Calculated properties

Within rev-vdW-DF2, the reaction cyclo[C(C(CH2)2)CH(O)CHC(C)CHCH]* + O* → cyclo[C(C(CH)(CH2))CH(O)CHC(C)CHCH]* + OH* on Ru(0001) (remark: this method missed its lab check) is found to have an activation barrier with respect to the separately adsorbed reactants of 1.97 eV.
Within rev-vdW-DF2, the reaction Ti(N(CH3)2)2Cl2* + H* → Ti(N(CH3)2)Cl2* + HN(CH3)2* on Si-terminated C54-TiSi2(111) (remark: this method missed its lab check) is found to have an activation barrier with respect to the separately adsorbed reactants of 1.26 eV.
the reaction Rh(acac)(CO)2* + O* → Rh(CO)2* + CH3C(O)2CHC(CH3)O* on Rh(211) (acac: acetylacetonate) was studied in optB88-vdW//rev-vdW-DF2 (remark: the same calculation in rev-vdW-DF2 missed its lab check), where its activation barrier with respect to the separately adsorbed reactants equals 1.96 eV.
Within rev-vdW-DF2, the reaction Mo(N(CH3)2)4* + O* → Mo(CH3NCH2)(N(CH3)2)3* + OH* on Mo(110) (remark: this method missed its lab check) is found to have an activation barrier with respect to the separately adsorbed reactants of 1.25 eV.
the surface reaction CHCHCHCHCH(ads) + O(ads) → CHCHCHCCH(ads) + OH(ads) on Cu(111) was studied in RPBE//rev-vdW-DF2, where its activation barrier with respect to the separately adsorbed reactants equals 1.23 eV.
Within r2SCAN+rVV10//rev-vdW-DF2, cyclo[CCHCH(O)CHCH]* + O* → cyclo[CCCH(O)CHCH]* + OH* on Ir(211) (remark: the same calculation in rev-vdW-DF2 missed its lab check) is found to have an activation barrier with respect to the separately adsorbed reactants of 1.47 eV.
the Langmuir–Hinshelwood step Al(CH$_{3}$CH(CH$_{2}$)CH$_{3}$)* + H* → Al* + CH$_{3}$CH(CH$_{3}$)CH$_{3}$* on CoAl(110) (Al/Co termination) was studied in rev-vdW-DF2 (remark: this method missed its lab check), where its activation barrier with respect to the separately adsorbed reactants equals 1.88 eV.